Calculated properties

When W_Pt in PtSi(011) (Si-terminated, site depth 4.0 Å) (axes b < a < c) is calculated with rev-vdW-DF2, the height of W above the clean surface's top atoms is -3.82 Å, the displacement of W from the lattice site is 0.20 Å, the distance from W to the nearest Si is 2.44 Å, the distance from W to the nearest Pt is 2.90 Å, the Bader charge of W is 0.26 e and the largest displacement of a host atom is 0.16 Å.

We ran r2SCAN + Kubo-Greenwood on PBEsol geometries on random substitution of silicon by titanium in TiSi2 [Cmcm] (12.1 per 100 lattice sites, or 18% of the Si sites, atoms at rest, averaged over directions) (remark: not checked against measurements; a cell changed shape, which a film might not allow) and found that its residual resistivity is 197 μΩ cm and its residual resistivity per defect concentration is 16 μΩ cm per % of sites.